DFT results

| formula | symmetry | system | theory | remark | A_iso(¹⁷⁷Hf) [MHz] | axial part (A∥ − A_iso)/2 of the ¹⁷⁷Hf hyperfine tensor [MHz] |
|---|---|---|---|---|---|---|
| HfO2 | Pca21 | Al on Hf's site next to Ta on Hf's site, charge -1, spin 1/2, about C1 symmetry, nucleus: Hf with 7 O at 2.03 to 2.29 Å, 3.46 Å from the atom with the most spin | PBEsol on HSE06 geometries | hardly checked against measurements for such a metal; the electron may be partly the host's own; the isotropic part lacks core polarization | 5.24 | 0.29 |
| ordered Hf0.5Zr0.5O2 | Pc | Ti dopant on a Hf site paired with a Sr dopant on a Hf site, polar orthorhombic phase, Hf and Zr in alternate (001) planes, charge -1, spin 1/2, about C1 symmetry, nucleus: Hf with 7 O at 2.03 to 2.27 Å, 2.08 Å from the atom with the most spin | r²SCAN on HSE06 geometries | this charge is never the stable one; the isotropic part lacks core polarization | -23.0 | 0.71 |